Simulation summary

## Si(100)-(2×1), with one H on each dimer atom, reaction Si-H* + InCl3 → Si-InCl2* + HCl (ligand exchange on a hydrogen-ended surface), 1.18 nm² cell
rev-vdW-DF2//r²SCAN+rVV10 results
remark: not checked against measurements
adsorption energy before reaction (negative if bound): -0.69 eV

## non-crystalline In-Ga oxide of metal composition In:Ga = 1:2, O atom (bonded to 1 In and 2 Ga at 1.85 to 2.22 Å), melt-quench model no. 3, without defects
HSE06 on r²SCAN geometries results
remark: such values missed their lab check; a learned potential made the glass
quadrupole coupling C_Q of ¹⁷O: 4.62 MHz

## γ-InSe (R3m) with P on 6.25% of the Se sites (1.1×10²¹ cm⁻³), bulk layered crystal, periodic array of neutral dopants, site beside 3 In (in its layer's lower half, along z), at the undoped r2SCAN+rVV10 lattice, site symmetry 3m, no spin-orbit coupling
HSE06 on r²SCAN+rVV10 geometries results
remark: not checked against measurements; another form is close in energy, and other methods may prefer it
shift of the valence band edge on doping (aligned at the host's cores): 0.320 eV
spectral weight kept by the valence band edge: 92 %
share of the valence band edge on P: 10 %
shift of the conduction band edge on doping (aligned at the host's cores): 0.104 eV
spectral weight kept by the conduction band edge: 96 %
share of the conduction band edge on P: 1.7 %

## substitutional W on an Ga site near the amorphous Al2O3/amorphous InGa3Zn2O8 interface, z = 0.6 Å into amorphous InGa3Zn2O8, with z = 0 at interface 1
HISS results
remark: one site in one model; one charge is only metastable; includes a wider rearrangement of the stack; an unsure charge correction
transition level above valence band of amorphous InGa3Zn2O8 (+3/+2): 5.91 eV
transition level above valence band of amorphous InGa3Zn2O8 (+3/+1): 4.89 eV

## cubic zinc monosulfide, S-on-Zn antisite (S_Zn), q = +2, point group Cs
r2SCAN results
remark: the structure may be metastable in r2SCAN; the ground state's spin is unsure; the defect has a further local mode, which wasn't calculated
bond length S-S (the shortest at the defect, 64-site cell, one k-point): 1.983 Å
net spin moment: 0 μB

## non-crystalline In-Ga oxide of metal composition In:Ga = 1:5, Ga atom (bonded to 4 O; 2.07 Å from the defect) at an O vacancy holding one H (charge +1; as H on metal; the missing O was bonded to 3 Ga; nearest metals Ga at 1.9 Å, Ga at 2.1 Å, Ga at 2.4 Å, Ga at 3.4 Å and Ga at 3.6 Å)
HSE06 on r²SCAN geometries results
remark: such values missed their lab check; a learned potential made the glass; includes a lasting rearrangement of the glass
quadrupole coupling C_Q of ⁷¹Ga: 14.9 MHz

## three-step thermal ALD of RhAl with RhH(PF3)4, Al(CH3)2Cl and H2 pulses, in that order, on RhAl(110) with mixed Al–Rh termination, doses: 10 Pa for 2 s then 100 Pa for 10 s then 100 Pa for 10 s, with 5 s purges
a mean-field microkinetic model on rev-vdW-DF2 (worse than guessing on published processes) results
remark: this model missed its lab check; growth from the precursor alone may be false; no growth of RhAl, with solid C favoured; that may be false, as this functional puts deposition too far uphill; not yet steady
net Al growth per cycle (300 °C): 0.039 atoms/nm²

## bare Al(111), reaction TiCl3* → TiCl2* + Cl* (further dissociation; following TiCl4 → TiCl3* + Cl*; the grafted Ti is bonded to three Al of the surface), 1.10 nm² cell
transition-state theory on r²SCAN+rVV10 results
remark: not checked against measurements; a lower path may exist
log10 of the rate constant of crossing the barrier in s⁻¹ (from the start of the path, 100 °C): 5.6
log10 of the rate constant of crossing the barrier in s⁻¹ (from the start of the path, 200 °C): 7.1
log10 of the rate constant of crossing the barrier in s⁻¹ (from the start of the path, 300 °C): 8.1
log10 of the rate constant of crossing the barrier in s⁻¹ (from the start of the path, 400 °C): 8.8

## interstitial H near the HfO2/InP(001) interface, the InP being In-terminated, 6.2 Å into the InP from interface 2, the lower cation-terminated (001) face of InP against HfO2, bonded to 1 P at charge +1, bonded to 1 In at charge -1
HSE06 results
remark: one site in one model; this method missed its lab check
isotropic In-115 hyperfine coupling of the atom with the most spin (charge state 0): 3791.0 MHz

## non-crystalline In–Ga–Zn oxide with [In]:[Ga]:[Zn] = 10:1:1, In atom (bonded to 5 O; 2.96 Å from the defect) at interstitial H (charge +1; as a hydroxyl; nearest metals Zn at 2.5 Å, In at 2.8 Å, In at 2.9 Å, In at 3.0 Å and In at 3.0 Å)
r2SCAN results
remark: such values missed their lab check, which had only other elements; a learned potential made the glass; the structure isn't a minimum in HSE06; includes a lasting rearrangement of the glass
quadrupole coupling C_Q of ¹¹⁵In: -198 MHz
field-gradient asymmetry η: 0.77

## Si0.5Ge0.5 (100) (2×1) dimer-reconstructed surface, one H per dimer atom, partly F-substituted (4.9 F/nm² in place of H), recoil ejection of F from the surface, PKA: outermost F with 1 F–Si bond to the surface, direction: outward normal, cell: 1.22 nm², temperature: 0 K
r²SCAN molecular dynamics results
remark: not checked against measurements; may be off, as the trajectory didn't conserve energy well
outward kinetic energy left to the F3Si once it has escaped (estimated after a recoil of 5.167 eV): 0.08 eV

## H_i near the SiO2/Si0.5Ge0.5(001) interface, Si0.5Ge0.5 coherently strained to Si, 0.9 Å inside a-SiO2 from interface 2, coordinated by 1 O (q = +1) or 1 Si (q = -1)
TASK results
remark: one site in one model; its rebonding leaves an atom further out short of a bond; the same calculation in HSE06 missed its lab check
transition level above valence band of Si0.5Ge0.5 (0/-1): 0.22 eV

## amorphous InGaZn4O7 with an amorphous HfO2 overlayer, O atom (bonded to 1 H at 0.98 Å, 1 Ga at 1.87 Å, 1 Zn at 2.22 Å and 1 In at 2.30 Å; bonded to the added H; 2.3 Å into the amorphous InGaZn4O7 from the interface) at a Zn vacancy with added H (charge +2; spin moment 1 μB; 2.5 Å into the amorphous InGaZn4O7 from the interface) in a stack
r²SCAN ΔSCF on HSE06 geometries results
remark: atoms' shifts narrowly missed their lab check; one small model of the interface; the mean of any spin-split line; includes a wider rearrangement of the stack; atoms move off their sites; the passivant doesn't stay bonded at the defect
core-level O 1s binding-energy shift (relative to the mean line inside the amorphous InGaZn4O7 without the defect): 1.39 eV

## Mg-doped polar orthorhombic HfO2 (Pca2₁) with Mg on 6.25% of cation sites and charge-compensating vacancies on 3.12% of O sites, (111) epitaxial film, biaxial strain of 0%, alloy modelled by one Hf30Mg2O62 SQS, spatially uniform switching by oxygen transit through the metal planes, via Pbcm
PBEsol results
remark: the same calculation in r2SCAN+rVV10 missed its lab check; real films switch at far lower fields
intrinsic coercive field from the path's steepest slope (forward): 21.4 MV/cm
intrinsic coercive field from the path's steepest slope (backward): 18.0 MV/cm

## monoclinic hafnium(IV) oxide [P2_1/c], Nb incorporated on the Hf sublattice neighboring C incorporated on the O sublattice (Nb_Hf–C_O), charge -2, spin 1/2, on the O site with 4 Hf at a mean 2.20 Å, about C1 symmetry, nucleus: Nb with 1 C at 1.99 Å and 6 O at 2.10 to 2.36 Å, part of the defect and with the most spin
DD-PBE0 on HSE06 geometries results
remark: transition-metal guests' couplings missed their lab check; much of the isotropic part may be the PAW potential's error; the PAW potential put a test molecule's isotropic part far off; the orbital term is left out, and may be large
isotropic ⁹³Nb hyperfine coupling a: -298 MHz

## aqueous conversion of [La(C2O4)2(H2O)4]⁻ (dodecahedral, singlet, ligand bound by 4 carboxyl O) to [La(C2O4)2(H2O)5]⁻ (square antiprismatic, singlet, ligand bound by 3 carboxyl O), balanced by liquid water; ligand, in any protonation state: oxalate
ωB97M-V/SMD//B3LYP-D4 with no outer waters results
remark: not checked against measurements
standard Gibbs energy change at 25 °C: 18.3 kJ/mol

## Gd-doped polar orthorhombic Hf0.75Zr0.25O2 (Pca2₁) with Gd on 6.25% of cation sites and charge-compensating vacancies on 1.56% of O sites, 0 GPa, Hf23Zr7Gd2O63 quasirandom supercell, single configuration, single domain, 1-axis on the long axis, 3-axis on the polarization vector as defined from cubic fluorite
HSE06 results
remark: not checked against measurements
piezoelectric constant e33: -1.25 C/m²
piezoelectric constant e31: -1.65 C/m²
piezoelectric constant e32: -1.44 C/m²
piezoelectric constant e15: -0.28 C/m²
piezoelectric constant e24: 0.54 C/m²

## Ti(CH3CH(CH3)O)4 adsorbed on Si-terminated C54-TiSi2(111) precovered with 7.7 Cl per nm², 1.82 nm² cell
rev-vdW-DF2 results
remark: this method missed its lab check on clean surfaces; the surface itself rearranges; an adsorbed state may be short-lived; may include a further rebuilding of the surface; the clean surface was searched harder than the layer; it binds differently on the clean surface
change in adsorption energy from the clean surface (positive if weaker): 1.14 eV

## beta-trisilicon tetranitride, P incorporated on the Si sublattice (P_Si), q = -3, P relaxed off-site to a vacancy–interstitial-like geometry, no electron–phonon scattering, defect density 1e20 cm⁻³, isotropic average
PBEsol (partly with r²SCAN force constants) + T-matrix and Boltzmann transport results
remark: the same calculation in r2SCAN missed its lab check on dopants that give free carriers; the defect's scattering is probably a little low; may not be converged in the phonon mesh; this method makes the pure crystal's conductivity far too high
lattice thermal conductivity at 300 K (with only the defect's force-constant change): 68.4 W/(m K)

## α-cristobalite SiO2(101) with a single-silanol surface concentration of 4.9 × 10¹⁴ cm⁻², reaction O-P(NMe2)2* + H2O → O-P(NMe2)(OH)* + HNMe2 (co-reactant's ligand exchange; following O-H* + P(NMe2)3 → O-P(NMe2)2* + HNMe2; the grafted P is bonded to one O of the surface), periodic cell with a 1.63 nm² cross section
HSE06-D3(BJ)//r²SCAN+rVV10 results
remark: r2SCAN+rVV10 missed its lab check on barriers; a higher saddle may lie on the way; a lower path may exist
activation barrier (from the adsorbed state): 1.82 eV
transition-state energy (relative to the separated reactants): 1.05 eV
reverse barrier (from the adsorbed products): 1.84 eV

## GaN (gallium mononitride), N vacancy neighboring S incorporated on the N sublattice (V_N–S_N), charge +1, spin 1/2, about C1 symmetry, nucleus: Ga with 4 N at 1.94 to 1.95 Å, 5.46 Å from the atom with the most spin
r²SCAN on HSE06 geometries results
quadrupole coupling eQVzz/h of ⁶⁹Ga: 2.95 MHz
net spin on the atom (in its Voronoi cell): 0.006 electrons

## hexagonal Ti (titanium) [P6_3/mmc], Ru diffusing by the vacancy mechanism, Ti-site substitutional–vacancy pair, vacancy also on the Ti site
PBEsol on r²SCAN geometries results
remark: the same calculation in r2SCAN missed its lab check on differences between solutes; a lower path may be missing
activation energy of diffusion with equilibrium vacancies: 2.65 eV
activation energy of diffusion at a fixed vacancy concentration: 0.44 eV

## single iridium adatom at a close-packed step of Nb(110)
transition-state theory on r²SCAN+rVV10 with PBEsol's prefactor results
remark: this method missed its lab check on barriers; the adatom is metastable, as it's lower once it enters or rearranges the surface; the program warned about an electronic state; the slab's magnetism may be an artefact
rate per path of descending the step by a hop (25 °C): 2.6e-15 s⁻¹
rate per path of descending the step by a hop (100 °C): 5.9e-10 s⁻¹
rate per path of descending the step by a hop (250 °C): 0.00074 s⁻¹
rate per path of descending the step by a hop (400 °C): 1.8 s⁻¹

## bare Mo(110) surface, band of the scissor of NH2 bonded to two Mo (one mode per cell) at the reacting site before the step NH2* → NH* + H* (earlier: NH2 is adsorbed alone), lateral cell size 1.1 nm²
rev-vdW-DF2 results
remark: not checked against measurements
infrared intensity (per cell, field normal to the surface): 31 km/mol

## tetragonal Ti2N (dititanium nitride) [P4_2/mnm], Fe_i migration
r2SCAN results
magnetic moment of Fe (at the transition state): 0.86 μB
relaxation volume (at the transition state): 9.9 Å³
shortest Fe-Ti distance (at the transition state): 2.07 Å
shortest Fe-N distance (at the transition state): 2.18 Å

## non-crystalline In–Ga–Zn oxide with [In]:[Ga]:[Zn] = 1:1:2, O atom (bonded to 2 In and 2 Zn at 1.99 to 2.32 Å), melt-quench model no. 7, without defects
r2SCAN results
remark: such values missed their lab check; a learned potential made the glass
quadrupole coupling C_Q of ¹⁷O: 1.77 MHz
field-gradient asymmetry η: 0.21

## cubic Ge (germanium) [Fd-3m], Fe replacing Ge at the 90° Lomer dislocation, Burgers vector 1/2⟨110⟩, line along ⟨110⟩, glide plane (001), core structure: 5/7 ring, one defect per 16.1 Å of line
HSE06 on r²SCAN geometries results
remark: not checked against measurements; an electronic state is unsure; the crystal between the cell's cores is strongly sheared
most stable charge state (at the core, Fermi level 12% of the way up the gap): -2 e
most stable charge state (in the bulk, Fermi level 12% of the way up the gap): -1 e
transition level above the bulk valence band (0/-1, in the bulk): 0.05 eV
transition level above the bulk valence band (-1/-2, in the bulk): 0.50 eV

## a-Si:H with 10 at.% H (H12Si108 model), reaction Si-H + H2S → Si-SH + H2 of one molecule with one Si-H bond, one 1.49 Å target bond screened for a low TS, attacked Si coordinated by 1 H and 3 Si, leaving H coordinated by 1 Si
rev-vdW-DF2 on r²SCAN+rVV10 geometries results
remark: barely checked against measurements; a learned potential made the glass; other bonds change too; some cells of the glass have a lower form; probably about 0.2 eV too low, to judge by coupled cluster on molecules
transition-state energy (relative to the free gas and the empty glass): 1.00 eV

## the reaction NH2NH* → NH2* + NH* on Ir(100)
harmonic transition-state theory on optB88-vdW//rev-vdW-DF2 results
remark: the same calculation in rev-vdW-DF2 missed its lab check on barriers
log10 of the forward rate constant in s⁻¹ (200 °C): 10.6
log10 of the forward rate constant in s⁻¹ (300 °C): 11.1
log10 of the forward rate constant in s⁻¹ (400 °C): 11.5
log10 of the backward rate constant in s⁻¹ (300 °C, per site at unit coverages): -3.3

## clean (110) surface of InSb, reaction AsH2C(CH3)3(g) → AsHC(CH3)3* + H* (dissociative adsorption; AsHC(CH3)3 goes to the In atom and H to the Sb atom) at two bonded surface atoms (bare In and bare Sb), 1.80 nm² slab cell
HSE06-D3(BJ)//r²SCAN+rVV10 results
remark: r2SCAN+rVV10 missed its lab check on barriers
activation barrier (from the adsorbed state): 1.41 eV
transition-state energy (relative to the separated reactants): 0.26 eV
reverse barrier: 1.06 eV

## cubic C (carbon) [Fd-3m], single vacancy neighboring Be on a lattice site (V_C–Be_C), charge +1, spin 1/2, about Cs symmetry, nucleus: C with 3 C at 1.50 to 1.51 Å, 4.1 Å from the atom with the most spin
PBEsol on HSE06 geometries results
remark: may not be the lowest state of this charge
isotropic ¹³C hyperfine coupling a: 51.1 MHz
axial ¹³C hyperfine coupling b (A∥ = a + 2b): 22.1 MHz
net spin on the atom (in its Voronoi cell): 0.199 electrons

## c-diindium trioxide, O self-interstitial neighboring an interstitial H atom (O_i–H_i), total magnetic moment 1 μB for q = +2 and 0 μB for q = +1, metastable configuration at q = +2
HSE06 results
remark: the pair isn't bound at some charges; such barriers missed their lab check, and real ones can be far lower
classical capture barrier from the configuration-coordinate curves (electron capture at charge +2): 0.12 eV